## a free-standing (100) film of 8 cation layers cut from tetragonal (P42/nmc) ZrO2, indexed on a 3.6 × 3.6 × 5.2 Å cell, with 1 × (O replaced by 2 Cl) on each face per 37 Å² cell
PBEsol on r²SCAN+rVV10 geometries results
remark: not checked against measurements; rough, as the bare film leaves this phase
reaction energy ΔE$_{r}$ of the pristine film with HCl, releasing H$_{2}$O, per O replaced by 2 Cl (negative if favourable): -1.686 eV

## free-standing (110) slab of tetragonal (P42/nmc) HfO$_{2}$ with 6 cation layers, indices for (a, b, c) = (3.6, 3.6, 5.2) Å, substitutional NH on O sites, 1 per 26 Å² on each side
LDA on r²SCAN+rVV10 geometries results
remark: not checked against measurements; the film left that phase as it relaxed, and what it became depends on the search; the bare film was held to its symmetry
surface functionalization energy per O replaced by NH (from the bare film, reactant NH$_{3}$, byproduct H$_{2}$O, negative if downhill): 0.170 eV

## free-standing Hf$_{0.5}$Zr$_{0.5}$O$_{2}$ slab (parent phase: polar orthorhombic Pca21, orientation: (101), cation layers: 8), polar axis c, Hf and Zr in alternate planes, at -3% biaxial strain, with 1 × (OH⁻ added on the positive face and H⁺ added on the negative face) per 35 Å² cell
r²SCAN on r²SCAN+rVV10 geometries results
remark: not checked against measurements; rough, as the bare film leaves this phase
ΔE per surface charge pair added by H$_{2}$O uptake, vs. the bare slab (negative if favorable): -2.772 eV